Simulation summary

Within SevenNet-0 (machine-learned potential), CdZn3Se3Te (P3m1) (+1.5% uniaxial strain along [11-20]) is found to have a mean atomic volume of 26.6 Å³ per atom. Within HSE06 hybrid DFT, Rh₃CuAl₂ (P4/mmm) is found to have a formation energy per atom of -0.94 eV atom⁻¹. Within HSE06 hybrid DFT, RbK₂ReO₄ (I4̄) (biaxially strained by -0.8% in the (001) plane) is found to have a lowest zone-center optical phonon frequency (negative if imaginary) of 68.73 cm^-1. Ba₂Ga₃Si (P6/mmm) (biaxially strained by -1% in the (112̄0) plane) was studied in DFT (PBEsol) (remark: without LO-TO splitting), where its ω_max(Γ) equals 325 cm^-1.